DFT results

Q: What does PBEsol+DMFT give for the (10-10) surface of NiAs-type CoS (space group P63/mmc) (11.4 Å film)?
A: The maximum long-time d-shell magnetic moment in the paramagnetic phase is 0.313 Bohr magnetons, the max. d-shell μ_inst is 1.457 Bohr magnetons and the quasiparticle mass enhancement is 1.556.

Q: What does PBEsol+DMFT give for FeRhCu2 (space group I-4m2, no. 119)?
A: The maximum long-time d-shell magnetic moment in the paramagnetic phase is 2.601 Bohr magnetons and the max. d-shell μ_inst is 2.801 Bohr magnetons.

Task: estimate the PBEsol+DMFT result for the IrCo2Ni(11-20) surface (space group P-6m2, no. 187) (3.9 Å film).
Answer: maximum long-time d-shell magnetic moment in the paramagnetic phase 1.577 Bohr magnetons, max. d-shell μ_inst 1.882 Bohr magnetons and quasiparticle mass enhancement 4.693

Task: estimate the PBEsol+DMFT result for CaMn2NAs (space group Cmcm, no. 63).
Answer: maximum long-time d-shell magnetic moment in the paramagnetic phase 4.347 Bohr magnetons and max. d-shell μ_inst 4.422 Bohr magnetons

Task: estimate the PBEsol+DMFT result for CrZrTaC3 (space group Imm2, no. 44).
Answer: maximum long-time d-shell magnetic moment in the paramagnetic phase 2.009 Bohr magnetons and max. d-shell μ_inst 2.606 Bohr magnetons

Q: What does PBEsol+DMFT give for SrMgCuF8 (space group Cm, no. 8)?
A: The maximum long-time d-shell magnetic moment in the paramagnetic phase is 0.923 Bohr magnetons and the max. d-shell μ_inst is 1.302 Bohr magnetons.

Q: What does PBEsol+DMFT give for a neutral krypton interstitial in KNiRhCl6 (space group P312, no. 149) (27-atom cell)?
A: The maximum long-time d-shell magnetic moment in the paramagnetic phase is 1.880 Bohr magnetons and the max. d-shell μ_inst is 1.914 Bohr magnetons.

Task: estimate the PBEsol+DMFT result for CaCo2Sn2 (space group I4/mmm).
Answer: maximum long-time d-shell magnetic moment in the paramagnetic phase 0.246 Bohr magnetons, max. d-shell μ_inst 1.421 Bohr magnetons and quasiparticle mass enhancement 1.464

Task: estimate the PBEsol+DMFT result for the Ni8N(111) surface (space group Fm-3m, no. 225) (4.1 Å film).
Answer: maximum long-time d-shell magnetic moment in the paramagnetic phase 0.655 Bohr magnetons, max. d-shell μ_inst 1.059 Bohr magnetons and quasiparticle mass enhancement 2.780

Q: What does PBEsol+DMFT give for W substituting for V in NiVO4 (space group Imma) (1 in 6)?
A: The maximum long-time d-shell magnetic moment in the paramagnetic phase is 1.466 Bohr magnetons and the max. d-shell μ_inst is 1.650 Bohr magnetons.

Q: What does PBEsol+DMFT give for V2CrS6 (space group C2/m, no. 12)?
A: The maximum long-time d-shell magnetic moment in the paramagnetic phase is 2.570 Bohr magnetons and the max. d-shell μ_inst is 2.948 Bohr magnetons.

Task: estimate the PBEsol+DMFT result for the NbMoO4(100) surface (space group I-4m2, no. 119) (6.0 Å film).
Answer: maximum long-time d-shell magnetic moment in the paramagnetic phase 1.004 Bohr magnetons, max. d-shell μ_inst 1.897 Bohr magnetons and quasiparticle mass enhancement 1.953

Q: What does PBEsol+DMFT give for Hf5MnRh4 (space group P4/mmm, no. 123)?
A: The maximum long-time d-shell magnetic moment in the paramagnetic phase is 0.116 Bohr magnetons, the max. d-shell μ_inst is 1.754 Bohr magnetons and the quasiparticle mass enhancement is 1.087.

Q: What does PBEsol+DMFT give for a gold atom occupying a nickel lattice site (site 4 of 4) in Mn3Co3Ni4 (space group P4mm, no. 99) (25% Au)?
A: The maximum long-time d-shell magnetic moment in the paramagnetic phase is 3.539 Bohr magnetons and the max. d-shell μ_inst is 3.700 Bohr magnetons.

Q: What does PBEsol+DMFT give for TiCo3Al2 (space group P4/mmm)?
A: The maximum long-time d-shell magnetic moment in the paramagnetic phase is 0.286 Bohr magnetons, the max. d-shell μ_inst is 1.592 Bohr magnetons and the quasiparticle mass enhancement is 1.536.

Task: estimate the PBEsol+DMFT result for a germanium atom occupying a silicon lattice site in Cu2FeSiS4 (space group Pmn2_1, no. 31) (1 in 4).
Answer: maximum long-time d-shell magnetic moment in the paramagnetic phase 3.785 Bohr magnetons and max. d-shell μ_inst 3.825 Bohr magnetons

Q: What does PBEsol+DMFT give for Y substituting for La (next to 4 Fe and 10 Sn) in La3Fe2Sn7 (space group P2/m) (1 in 6)?
A: The maximum long-time d-shell magnetic moment in the paramagnetic phase is 0.665 Bohr magnetons and the max. d-shell μ_inst is 1.848 Bohr magnetons.

Task: estimate the PBEsol+DMFT result for a bromine atom occupying a sulfur lattice site in AgZn2MnS4 (space group I-42m, no. 121) (1 in 16).
Answer: maximum long-time d-shell magnetic moment in the paramagnetic phase 4.345 Bohr magnetons and max. d-shell μ_inst 4.409 Bohr magnetons

Task: estimate the PBEsol+DMFT result for Fe4Pt2Pd2Ni (space group C2/m, no. 12).
Answer: maximum long-time d-shell magnetic moment in the paramagnetic phase 2.692 Bohr magnetons and max. d-shell μ_inst 2.876 Bohr magnetons

Q: What does PBEsol+DMFT give for the ZnVO3(001) surface (space group Pnma, no. 62) (5.0 Å film)?
A: The maximum long-time d-shell magnetic moment in the paramagnetic phase is 1.013 Bohr magnetons and the max. d-shell μ_inst is 1.592 Bohr magnetons.

Task: estimate the PBEsol+DMFT result for PtMn (space group P4/mmm, no. 123) (remark: not the ground state).
Answer: maximum long-time d-shell magnetic moment in the paramagnetic phase 3.901 Bohr magnetons and max. d-shell μ_inst 4.009 Bohr magnetons

Q: What does PBEsol+DMFT give for the Cr3N2(0001) surface (space group R-3c, no. 167) (7.1 Å film)?
A: The maximum long-time d-shell magnetic moment in the paramagnetic phase is 0.639 Bohr magnetons, the max. d-shell μ_inst is 2.107 Bohr magnetons and the quasiparticle mass enhancement is 1.671.

Task: estimate the PBEsol+DMFT result for MnCo10Ni (space group Pmm2, no. 25).
Answer: maximum long-time d-shell magnetic moment in the paramagnetic phase 1.016 Bohr magnetons, max. d-shell μ_inst 2.329 Bohr magnetons and quasiparticle mass enhancement 1.988

Task: estimate the PBEsol+DMFT result for MnFe3Ni2 (space group C2/m).
Answer: maximum long-time d-shell magnetic moment in the paramagnetic phase 1.521 Bohr magnetons, max. d-shell μ_inst 2.526 Bohr magnetons and quasiparticle mass enhancement 2.962

Task: estimate the PBEsol+DMFT result for RuIr2Co2 (space group P-3m1, no. 164).
Answer: maximum long-time d-shell magnetic moment in the paramagnetic phase 0.766 Bohr magnetons, max. d-shell μ_inst 1.623 Bohr magnetons and quasiparticle mass enhancement 1.961

Task: estimate the PBEsol+DMFT result for F substituting for O (site 1 of 4) in HfVSi2O7 (space group C2) (1 in 21).
Answer: maximum long-time d-shell magnetic moment in the paramagnetic phase 2.936 Bohr magnetons and max. d-shell μ_inst 3.001 Bohr magnetons

Task: estimate the PBEsol+DMFT result for a titanium atom occupying a barium lattice site in BaCu2O2 (space group I4_1/amd, no. 141) (10% Ti).
Answer: maximum long-time d-shell magnetic moment in the paramagnetic phase 1.876 Bohr magnetons and max. d-shell μ_inst 2.073 Bohr magnetons

Q: What does PBEsol+DMFT give for CaCoF4 (space group I4_1/a, no. 88)?
A: The maximum long-time d-shell magnetic moment in the paramagnetic phase is 2.936 Bohr magnetons and the max. d-shell μ_inst is 2.947 Bohr magnetons.

Q: What does PBEsol+DMFT give for the (001) surface of HfNi2Te3 (space group C2/m) (7.1 Å film)?
A: The maximum long-time d-shell magnetic moment in the paramagnetic phase is 0.299 Bohr magnetons, the max. d-shell μ_inst is 1.020 Bohr magnetons and the quasiparticle mass enhancement is 1.755.

Q: What does PBEsol+DMFT give for Fe6GaSi (space group P4/mmm, no. 123)?
A: The maximum long-time d-shell magnetic moment in the paramagnetic phase is 2.372 Bohr magnetons and the max. d-shell μ_inst is 2.637 Bohr magnetons.

Q: What does PBEsol+DMFT give for BaCu2O3 (space group P2/m, no. 10)?
A: The maximum long-time d-shell magnetic moment in the paramagnetic phase is 0.790 Bohr magnetons and the max. d-shell μ_inst is 0.920 Bohr magnetons.

Task: estimate the PBEsol+DMFT result for a scandium atom occupying a zirconium lattice site (site 2 of 2) in HfZr2TiN4 (space group P3m1, no. 156) (1 in 8).
Answer: maximum long-time d-shell magnetic moment in the paramagnetic phase 0.088 Bohr magnetons and max. d-shell μ_inst 1.394 Bohr magnetons